At the HSE06 ΔSCF on r2SCAN+rVV10 geometries level, bare wurtzite ZnO(10-10) (remark: its calibration, in a metal, may not carry over) shows a Zn 2p3/2 core ionization energy at an interior site around 5 Å deep (from the vacuum level, calibrated to one experimental peak) of 1026.16 eV.
According to r2SCAN ΔSCF on r2SCAN+rVV10 geometries, a surface Zn atom (bonded to 4 O, and to Cl of the adsorbate; 3.4 Å below the adsorbate-free surface's top heavy atom) beside intact adsorbed SiCl4 on amorphous InGaZnO4 with 6.9 OH per nm² (coverage 0.86 per nm²) (remark: its lab check passed, but had no case like this; one small patch, and a learned potential made the glass; the surface is metastable, as it has a lower form; its calibration, in a metal, may not carry over; at best metastable, as a reacted form is lower) has a Zn 2p3/2 binding energy (referenced to the vacuum level of the adsorbate-free surface, calibrated to one measured line) of 1026.10 eV.